First-principles data

* MoZrSe4, sheet: PW91 (remark: doubtful: it includes the strain energy of another functional's geometry) formation energy -0.86 eV per atom
* Ba$_{2}$ZrTiO$_{6}$ (Fm$\bar{3}$m): revTPSS formation energy -3.23 eV per atom